amorphous In-Zn oxide (In:Zn = 1:5), O atom (neighbours Zn at 2.07 Å (which has 3 O), Zn at 2.11 Å (5 O), Zn at 2.11 Å (4 O), Zn at 2.14 Å (4 O), In at 2.24 Å (6 O); 2.58 Å from the defect) at an O vacancy (charge 0; the missing O was bonded to 4 Zn; nearest metals Zn at 1.7 Å, Zn at 1.7 Å, Zn at 1.8 Å, Zn at 2.4 Å and Zn at 3.2 Å) by HSE06 ΔSCF on r²SCAN geometries (remark: not checked against measurements; a learned potential made the glass) → O 1s XPS binding energy shift vs. the mean over O atoms in the defect-free film -0.18 eV
hydroxylated hexagonal La₂O₃(0001) surface at a coverage of 10.0 OH nm⁻², surface O atom (bonded to 2 La, and to Ti of the adsorbate; 0.1 Å below the adsorbate-free surface's top heavy atom) beside the adsorbed product of the step O-H* + Ti(NMe2)4 → O-Ti(NMe2)3* + HNMe2, surface coverage 0.83 nm⁻² by HSE06 ΔSCF on r²SCAN+rVV10 geometries (remark: its lab check passed, but had no case like this; one of several forms of this termination; the surface is metastable, as it has a lower form; the substrate's O line converged slowly; the product may have lower forms; a little less sure, as it converged slowly) → O 1s BE shift from the substrate signal 0.83 eV
α-cristobalite SiO₂(101) slab with single (Q3) silanols at a coverage of 4.9 nm⁻², O atom (in C2H3Cl2HfO2; bonded to C and Hf; one of 2 alike) of the adsorbed product of the step O-HfCl3* + AcOH → O-HfCl2(OAc)* + HCl (earlier: HfCl4 binds at O-H and loses Cl as HCl), surface coverage 0.61 nm⁻² by PBEsol ΔSCF on r²SCAN+rVV10 geometries (remark: not checked against measurements; the product may have lower forms) → O 1s XPS chemical shift referenced to the O atom bonded to C in the free AcOH molecule -0.06 eV
unpassivated germanium (100) in the p(2×2) tilted-dimer structure, O atom (bonded to C, and to Ge of the surface) of intact adsorbed acetone, surface coverage 0.78 nm⁻² by r²SCAN ΔSCF on r²SCAN+rVV10 geometries (remark: not checked against measurements) → core-level O 1s binding-energy shift (relative to O bonded to C in gaseous acetone) -2.67 eV, initial-state part of the O 1s shift (relative to O bonded to C in gaseous acetone) 0.41 eV, final-state (screening) part of the O 1s shift (relative to O bonded to C in gaseous acetone) -3.08 eV
Ti₃AlC(001)/a-HfO₂/Ti₃AlC(001) stack, O atom (bonded to 4 Hf at 2.03 to 2.81 Å; 3.4 Å from the defect's centre; 4.5 Å into the amorphous HfO2 from the electrode's outer plane) at N on O's site (1.6 Å into the amorphous HfO2 from the electrode's outer plane) in a stack by r²SCAN ΔSCF (remark: atoms' shifts narrowly missed their lab check; one small model of the interface; the stack's own moments are left out) → change in the same atom's O 1s binding energy on introducing the defect -0.12 eV
amorphous 1:4:1 indium-gallium-zinc oxide, O atom (of a hydroxyl; neighbours Ga at 1.89 Å (which has 5 O), Ga at 1.90 Å (4 O); H at 1.002 Å; 1.0 Å from the defect) at interstitial H (charge -1; as a hydroxyl; nearest metals Ga at 2.3 Å, Ga at 2.4 Å, Ga at 2.6 Å, Ga at 2.7 Å and Ga at 2.8 Å) by LAK ΔSCF on r²SCAN geometries (remark: a learned potential made the glass; metals trap two of the electrons, and in HSE06 such forms are almost never as stable as charge +1; includes a lasting rearrangement of the glass; without the cell's charged background, about 0.2 eV higher per unit of positive charge) → O 1s XPS binding energy shift vs. the mean over O atoms in the defect-free film 1.83 eV
clean In₂O₃(111) (bixbyite, space group Ia-3), O atom (in HO2; bonded to O, and to 2 In of the surface) of reacted H2O2 (split into HO2 (on In) and H (on O)), surface coverage 0.56 nm⁻² by PBEsol ΔSCF on r²SCAN+rVV10 geometries (remark: not checked against measurements; other products may be lower; less sure, as electrons probably drifted into a level that the hole pulls down) → chemical shift ΔEb of the O 1s photoelectron line, referred to O attached to H and a second O in gas-phase H₂O₂ -3.66 eV
SiO2 on relaxed Si0.5Ge0.5(001), O atom (bonded to 2 Si at 1.61 to 1.65 Å with an angle of 134°; 3.4 Å from the defect's centre; 1.3 Å into the amorphous SiO2 from the interface) at a Ge dangling bond (backed by two Si and one Ge) (charge -1; 0.7 Å into the Si0.5Ge0.5 from the interface) in a stack by HSE06 ΔSCF (remark: atoms' shifts narrowly missed their lab check; one small model of the interface; the alloy is an ordered stand-in) → change in the same atom's O 1s binding energy on introducing the defect -0.77 eV
HfO2/SiO2 on Si(110), O atom (bonded to 1 Si at 1.63 Å and 1 Hf at 1.91 Å with an angle of 163°; 5.1 Å from the defect's centre; at the SiO2/HfO2 interface nearest the channel's lower face) at interstitial H (charge -1; 0.6 Å into the amorphous SiO2 from the SiO2/HfO2 interface nearest the channel's lower face) in a stack by HSE06 ΔSCF (remark: atoms' shifts narrowly missed their lab check; one small model of the interface) → change in the same atom's O 1s binding energy on introducing the defect -0.19 eV
Al₂O₃/Si(001) stack, O atom (bonded to 3 Al at 1.85 to 1.96 Å; 2.8 Å from the defect's centre; 6.0 Å into the amorphous Al2O3 from the interface) at an O vacancy (charge 0; 3.8 Å into the amorphous Al2O3 from the interface) in a stack by PBEsol ΔSCF on HSE06 geometries (remark: atoms' shifts narrowly missed their lab check; one small model of the interface; includes a wider rearrangement of the stack) → O 1s binding energy shift relative to the average inside the defect-free amorphous Al₂O₃ 0.72 eV, oxygen 1s chemical shift excluding final-state screening, referred to the average photoemission line inside the amorphous Al₂O₃ film without the defect 1.20 eV, core-hole relaxation contribution to the O 1s chemical shift vs. the defect-free a-Al₂O₃ interior average -0.48 eV
amorphous gallium zinc oxide with an atomic Ga:Zn ratio of 5:1, O atom (of a hydroxyl; neighbours Ga at 1.91 Å (which has 5 O), Ga at 1.91 Å (6 O); H at 0.971 Å; 0.97 Å from the defect) at interstitial H (charge +1; as a hydroxyl; nearest metals Ga at 2.3 Å, Ga at 2.4 Å, Ga at 2.7 Å, Ga at 2.9 Å and Ga at 3.1 Å) by HSE06 ΔSCF on r²SCAN geometries (remark: a learned potential made the glass; without the cell's charged background, about 0.2 eV higher per unit of positive charge) → O 1s XPS binding energy shift vs. the mean over O atoms in the defect-free film 1.05 eV
gallium phosphide, O-for-P substitution complexed with a Mg-for-Ga substitution (O_P–Mg_Ga), charge -2, atom: O with 2 Ga at 1.90 Å and 1 Mg at 1.98 Å, part of the defect by PBEsol ΔSCF on r²SCAN geometries (remark: such values missed their lab check; one k-point can split like atoms by about 0.3 eV) → O 1s BE shift referenced to the oxygen-on-phosphorus defect with charge +1 -1.59 eV
amorphous indium gallium oxide with an atomic In:Ga ratio of 1:2, O atom (neighbours Ga at 1.82 Å (which has 4 O), Ga at 1.87 Å (4 O), In at 2.14 Å (5 O)), defect-free, melt-quenched sample 7 by r²SCAN ΔSCF (remark: not checked against measurements; a learned potential made the glass) → O 1s XPS binding energy shift vs. the mean over O atoms in the defect-free film -0.04 eV
bare, unpassivated (001) surface of the monoclinic polymorph of ZrO₂, O atom (in C5H7O2; bonded to C, and to Zr of the surface; accepting an H bond from O) of reacted acetylacetone (enol) (split into C5H7O2 (on Zr) and H (on O)), surface coverage 0.93 nm⁻² by HSE06 ΔSCF on r²SCAN+rVV10 geometries (remark: not checked against measurements; the surface is metastable, as it has a lower form; other products may be lower) → O 1s XPS chemical shift from O bound to C in gas-phase acetylacetone (Hacac) 0.57 eV
HfO₂/SiO₂ on strained Si₀.₇₅Ge₀.₂₅(001) with the in-plane lattice constant of Si, O atom (bonded to 2 Si at 1.62 to 1.66 Å with an angle of 137°; 3.0 Å from the defect's centre; 0.8 Å into the amorphous SiO2 from the Si0.75Ge0.25/SiO2 interface at the channel's lower face) at a Si dangling bond (backed by two Ge and one O) with added OH (charge 0; 0.4 Å into the amorphous SiO2 from the Si0.75Ge0.25/SiO2 interface at the channel's lower face) in a stack by HSE06 ΔSCF (remark: atoms' shifts narrowly missed their lab check; one small model of the interface; the alloy is an ordered stand-in) → change in the same atom's O 1s binding energy on introducing the defect 0.23 eV
HfO₂ on SiO₂ (both amorphous), O atom (bonded to 1 Si at 1.61 Å and 1 Hf at 2.02 Å with an angle of 149°; 3.3 Å from the defect's centre; 0.2 Å into the amorphous SiO2 from the interface) at interstitial O (charge 0; 0.3 Å into the amorphous HfO2 from the interface) in a stack by PBEsol ΔSCF on HSE06 geometries (remark: atoms' shifts narrowly missed their lab check; one small model of the interface; a lower structure may be missing; includes this model's interface dipole) → O 1s binding energy shift relative to the average inside the defect-free amorphous HfO₂ 0.25 eV, oxygen 1s chemical shift excluding final-state screening, referred to the average photoemission line inside the amorphous HfO₂ film without the defect -0.50 eV, core-hole relaxation contribution to the O 1s chemical shift vs. the defect-free a-HfO₂ interior average 0.75 eV
amorphous 2:1:2 indium-gallium-zinc oxide, O atom (of a hydroxyl; neighbours Ga at 1.82 Å (which has 4 O), Zn at 1.99 Å (4 O); H at 1.000 Å; 1.0 Å from the defect) at interstitial H (charge -1; as a hydroxyl; nearest metals Ga at 2.3 Å, Zn at 2.4 Å, In at 2.9 Å, Zn at 3.1 Å and In at 3.3 Å) by r²SCAN ΔSCF (remark: a learned potential made the glass; the structure isn't a minimum in HSE06; metals trap two of the electrons, and in HSE06 such forms are almost never as stable as charge +1; includes a lasting rearrangement of the glass; without the cell's charged background, about 0.2 eV higher per unit of positive charge) → O 1s XPS binding energy shift vs. the mean over O atoms in the defect-free film 1.22 eV
SiO2 on Si(001), O atom (bonded to 2 Si at 1.62 to 1.65 Å with an angle of 129°; 1.5 Å from the defect's centre; 1.9 Å into the amorphous SiO2 from the interface) at a regular Si-Si bond with added 2 H (charge 0; 1.2 Å into the amorphous SiO2 from the interface) in a stack by PBEsol ΔSCF on HSE06 geometries (remark: atoms' shifts narrowly missed their lab check; one small model of the interface) → O 1s binding energy shift relative to the average inside the defect-free amorphous SiO₂ -0.44 eV, oxygen 1s chemical shift excluding final-state screening, referred to the average photoemission line inside the amorphous SiO₂ film without the defect 0.07 eV, core-hole relaxation contribution to the O 1s chemical shift vs. the defect-free a-SiO₂ interior average -0.51 eV
amorphous gallium zinc oxide with an atomic Ga:Zn ratio of 2:1, O atom (of a hydroxyl; neighbours Ga at 1.86 Å (which has 3 O), Zn at 2.05 Å (4 O); H at 1.005 Å; 1.01 Å from the defect) at an O vacancy holding two H (charge +2; as one H on metal and a hydroxyl; the missing O was bonded to 2 Ga and 2 Zn; nearest metals Ga at 1.7 Å, Ga at 2.3 Å, Zn at 2.4 Å, Zn at 2.5 Å and Ga at 3.5 Å) by r²SCAN ΔSCF (remark: a learned potential made the glass; without the cell's charged background, about 0.2 eV higher per unit of positive charge) → O 1s XPS binding energy shift vs. the mean over O atoms in the defect-free film 0.66 eV
amorphous 1:2:1 indium-gallium-zinc oxide, O atom (of a hydroxyl; neighbours Ga at 1.88 Å (which has 4 O), Ga at 2.04 Å (3 O); H at 0.972 Å; 0.97 Å from the defect) at interstitial H (charge -1; as a hydroxyl; nearest metals Ga at 2.4 Å, Ga at 2.5 Å, In at 3.1 Å, Ga at 3.3 Å and Ga at 3.3 Å) by LAK ΔSCF on r²SCAN geometries (remark: a learned potential made the glass; metals trap two of the electrons, and in HSE06 such forms are almost never as stable as charge +1; includes a lasting rearrangement of the glass; without the cell's charged background, about 0.2 eV higher per unit of positive charge) → O 1s XPS binding energy shift vs. the mean over O atoms in the defect-free film 1.98 eV
Al₂O₃ on InGa₃Zn₂O₈ (both amorphous), O atom (bonded to 1 S at 1.50 Å and 1 Zn at 2.04 Å with an angle of 128°; bonded to the added S; 1.5 Å into the amorphous InGa3Zn2O8 from the interface) at an O vacancy with added S (charge +6; 0.3 Å into the amorphous InGa3Zn2O8 from the interface) in a stack by r²SCAN ΔSCF on HSE06 geometries (remark: atoms' shifts narrowly missed their lab check; one small model of the interface; includes a wider rearrangement of the stack; an unsure alignment; atoms move off their sites; the passivant doesn't stay bonded at the defect) → O 1s binding energy shift relative to the average inside the defect-free amorphous InGa₃Zn₂O₈ 2.04 eV
ZrO₂ on SiO₂ (both amorphous), O atom (bonded to 3 Zr at 2.03 to 2.22 Å; 1.6 Å from the defect's centre; 1.9 Å into the amorphous ZrO2 from the interface) at an O vacancy (charge +2; 2.8 Å into the amorphous ZrO2 from the interface) in a stack by r²SCAN ΔSCF on HSE06 geometries (remark: atoms' shifts narrowly missed their lab check; one small model of the interface; includes a wider rearrangement of the stack; atoms move off their sites) → O 1s binding energy shift relative to the average inside the defect-free amorphous ZrO₂ 0.50 eV
amorphous InGaZnO4 (cooled at 3 K/ps), O atom (neighbours Ga at 1.86 Å (which has 4 O), Ga at 1.89 Å (4 O), In at 2.17 Å (4 O); 2.4 Å from the defect) at an O vacancy (charge 0; the missing O was bonded to 2 In and 1 Ga; nearest metals In at 1.4 Å, In at 2.3 Å, Ga at 2.4 Å, In at 3.1 Å and Zn at 3.2 Å) by r²SCAN ΔSCF (remark: not checked against measurements; a learned potential made the glass) → O 1s XPS binding energy shift vs. the mean over O atoms in the defect-free film 0.34 eV
amorphous HfO2 on amorphous InGaZn4O7, O atom (bonded to 3 Zn at 1.94 to 2.08 Å and 1 In at 2.21 Å; 4.9 Å from the defect's centre; 3.3 Å into the amorphous InGaZn4O7 from the interface) at an O vacancy with added N (charge +2; spin moment 1 μB; 0.6 Å into the amorphous HfO2 from the interface) in a stack by HSE06 ΔSCF (remark: atoms' shifts narrowly missed their lab check; one small model of the interface; the mean of any spin-split line; includes a wider rearrangement of the stack) → change in the same atom's O 1s binding energy on introducing the defect 0.59 eV
HfO₂/Si(001) stack, O atom (bonded to 2 Si at 1.72 to 1.77 Å and 1 Hf at 2.49 Å; 2.3 Å from the defect's centre; 0.6 Å into the amorphous HfO2 from the interface) at an O vacancy (charge 0; 1.0 Å into the amorphous HfO2 from the interface) in a stack by PBEsol ΔSCF on HSE06 geometries (remark: atoms' shifts narrowly missed their lab check; one small model of the interface) → change in the same atom's O 1s binding energy on introducing the defect -0.07 eV, O 1s initial-state shift referenced to the same atom without the defect 0.17 eV, final-state (screening) contribution to the O 1s binding energy shift relative to the same atom in the defect-free structure -0.24 eV
GeO₂/Ge(001) stack, O atom (bonded to 2 Ge at 1.74 to 1.80 Å with an angle of 167°; 1.8 Å from the defect's centre; 0.5 Å into the Ge from the interface) at a Ge dangling bond (backed by two Ge and one O) (charge -1; 0.3 Å into the Ge from the interface) in a stack by r²SCAN ΔSCF on HSE06 geometries (remark: atoms' shifts narrowly missed their lab check; one small model of the interface) → change in the same atom's O 1s binding energy on introducing the defect -0.76 eV
amorphous 1:3:6 indium-gallium-zinc oxide, O atom (neighbours Ga at 1.77 Å (which has 4 O), Ga at 1.91 Å (4 O), Zn at 2.07 Å (4 O); 2.45 Å from the defect) at interstitial H (charge -1; as H on metal; nearest metals Zn at 1.7 Å, Ga at 1.7 Å, Zn at 2.5 Å, Zn at 2.9 Å and Zn at 3.1 Å) by HSE06 ΔSCF on r²SCAN geometries (remark: not checked against measurements; a learned potential made the glass; usually not the lowest form at this charge; without the cell's charged background, about 0.2 eV higher per unit of positive charge) → O 1s XPS binding energy shift vs. the mean over O atoms in the defect-free film -0.43 eV
amorphous Al2O3 on amorphous InGaZnO4, O atom (bonded to 3 Al at 1.73 to 1.90 Å; 4.3 Å from the defect's centre; 2.1 Å into the amorphous Al2O3 from the interface) at an O vacancy with 2 N in place of 2 O beside it (charge 0; 0.6 Å into the amorphous InGaZnO4 from the interface) in a stack by HSE06 ΔSCF (remark: atoms' shifts narrowly missed their lab check; one small model of the interface; includes a wider rearrangement of the stack) → change in the same atom's O 1s binding energy on introducing the defect 0.06 eV
amorphous 2:3:1 indium-gallium-zinc oxide, O atom (neighbours Ga at 1.96 Å (which has 4 O), In at 2.22 Å (5 O), In at 2.27 Å (5 O), In at 2.30 Å (6 O); 2.42 Å from the defect) at an O vacancy (charge +2; the missing O was bonded to 4 In; nearest metals In at 2.2 Å, In at 2.4 Å, In at 2.6 Å, Ga at 2.7 Å and In at 2.8 Å) by LAK ΔSCF on r²SCAN geometries (remark: not checked against measurements; a learned potential made the glass; without the cell's charged background, about 0.2 eV higher per unit of positive charge) → O 1s XPS binding energy shift vs. the mean over O atoms in the defect-free film 0.64 eV
HfO₂ on Al₂O₃ (both amorphous), O atom (bonded to 4 Hf at 2.11 to 2.53 Å; 4.5 Å from the defect's centre; 3.4 Å into the amorphous HfO2 from the other interface) at an O vacancy (charge +2; 4.1 Å into the amorphous HfO2 from the interface) in a stack by r²SCAN ΔSCF on HSE06 geometries (remark: atoms' shifts narrowly missed their lab check; one small model of the interface) → O 1s binding energy shift relative to the average inside the defect-free amorphous HfO₂ 0.01 eV
monoclinic HfO₂(010) film contacted on both sides by Mo(110), O atom (bonded to 3 Hf at 2.06 to 2.08 Å; 2.5 Å from the defect's centre; 3.5 Å into the monoclinic HfO2(010) from the electrode's outer plane) at an O vacancy (4.0 Å into the monoclinic HfO2(010) from the electrode's outer plane) in a stack by PBEsol ΔSCF on r²SCAN geometries (remark: atoms' shifts narrowly missed their lab check; one small model of the interface; the shift's zero is unsure by a few tenths of an eV) → O 1s binding energy shift referenced to the average in defect-free monoclinic HfO₂(010) at 3–5.5 Å from the metal -0.18 eV, initial-state term of ΔEB(O 1s) relative to the mean EB at 3–5.5 Å from the metal in defect-free monoclinic HfO₂(010) 0.06 eV, final-state contribution to the O 1s core-level shift relative to the average line 3 to 5.5 Å from the metal in defect-free monoclinic HfO₂(010) -0.24 eV
amorphous indium zinc oxide with an atomic In:Zn ratio of 2:1, O atom (neighbours In at 2.05 Å (which has 5 O), Zn at 2.05 Å (4 O), In at 2.08 Å (5 O); 2.72 Å from the defect) at an O vacancy with one H 3.7 Å away (charge -1; as H on metal; the missing O was bonded to 1 In and 2 Zn; the metals nearest to the vacant site are Zn at 1.7 Å, In at 1.8 Å, Zn at 1.8 Å, Zn at 3.0 Å and In at 3.4 Å) by LAK ΔSCF on r²SCAN geometries (remark: not checked against measurements; a learned potential made the glass; it may ionize in a larger cell; metals trap two of the electrons, and in HSE06 such forms are almost never as stable as charge +1; without the cell's charged background, about 0.2 eV higher per unit of positive charge) → O 1s XPS binding energy shift vs. the mean over O atoms in the defect-free film -0.32 eV